detailed balance with unit sticking on optB88-vdW//rev-vdW-DF2 predicts that Ru(acac)2(CO)2 adsorbed on Ru/Si-terminated CsCl-type RuSi(110) (acac: acetylacetonate) (remark: the same calculation in rev-vdW-DF2 missed its lab check on binding energies) has a log10(k_des/s⁻¹) at 200 °C of 10.2, a log10(k_des/s⁻¹) at 300 °C of 12.3 and a log10(k_des/s⁻¹) at 400 °C of 13.7.
r2SCAN meta-GGA gives Ca_{Hf}–Sn_{Hf} in monoclinic HfO2 (P21/c) (charge -2, atom: O with 1 Sn at 1.97 Å, 1 Hf at 2.04 Å and 1 Ca at 2.23 Å, 2.0 Å from the defect) a ground-state Bader charge of O of -1.29 e and an O Bader charge variation ΔQ with respect to the perfect lattice of 0.00 e.
rev-vdW-DF2//r2SCAN+rVV10 predicts that the etch step (*NH)2(*O)Si(OH) + HF(g) + H2O(g) → (*NH)2SiF(OH) + *OH + H2O(g) (HF breaking the Si-O back bond, with H2O as the proton's relay) on amorphous Si2N2O with 1.7 NH2, 3.4 OH and 3.4 NH per nm² (at the Si that starts bonded to O at 1.62, O at 1.66, N at 1.70 and N at 1.73 Å, whose 1.66 Å bond breaks, 1.18 nm² cell) (remark: r2SCAN+rVV10 missed its lab check on barriers; a lower path may exist; its edge-sharing tetrahedra may be unusually reactive; one patch of a glass that a learned potential made; one site of one small amorphous model; the surface is metastable, as it has a lower form) has an activation energy from the adsorbed state of 2.32 eV, a saddle-point energy relative to the separated-reactant asymptote of 0.77 eV and a ΔE‡_rev (adsorbed products → TS) of 2.09 eV.
r2SCAN+rVV10 predicts that a neutral As atom on Sb's site in clean GaSb(110) (1.58 nm² cell) has a Bader charge of As in the top atomic layer of -0.63 e, a net Bader charge on the As atom in the second atomic layer of -0.73 e, a Bader charge of As in the third atomic layer of -0.71 e, a Bader atomic charge of As in the fourth atomic layer from the surface of -0.71 e and a net atomic charge of As from Bader analysis, sixth layer of -0.71 e.